Calculated properties

Task: estimate the DFT-r2SCAN result for GeTaN3 (Cc, #9).
Answer: net magnetization 0.00 μB/atom

Task: estimate the DFT-r2SCAN result for Ta6Co6Al (R-3m) (remark: the magnetic order is undecided).
Answer: net magnetization 0.00 μB/atom

Q: What does DFT-r2SCAN give for HfZn2GeO6 (Pbca, #61)?
A: The net magnetization is 0.00 μB/atom.

Q: What does DFT-r2SCAN give for MoSc2O6 (Pc, #7)?
A: The net magnetization is 0.00 μB/atom.

Q: What does r2SCAN+U give for TaTiO4 (P21/c, #14) (remark: the magnetic order is undecided)?
A: The net magnetization is 0.17 μB/atom.

Q: What does DFT-r2SCAN give for Co2Mn3Ge5 (P2/m, #10) (remark: the magnetic order is undecided)?
A: The net magnetization is 0.16 μB/atom.

Task: estimate the r2SCAN+U result for NiAgY2O5 (Immm, #71).
Answer: net magnetization 0.00 μB/atom

Q: What does r2SCAN+U+rVV10 give for Ni2Bi2O5 (P21/c, #14)?
A: The net magnetization is 0.00 μB/atom.

Task: estimate the DFT-r2SCAN result for Fe3Mg5H20 (I-4, #82).
Answer: net magnetization 0.00 μB/atom

Task: estimate the DFT-r2SCAN result for Nb7C2 (P-1, #2).
Answer: net magnetization 0.00 μB/atom

Q: What does r2SCAN+U give for Cu2NaO2 (C2/m, #12)?
A: The net magnetization is 0.00 μB/atom.

Q: What does r2SCAN+rVV10 give for AgCoAs (P21/m, #11) (remark: the magnetic order is undecided)?
A: The net magnetization is 0.08 μB/atom.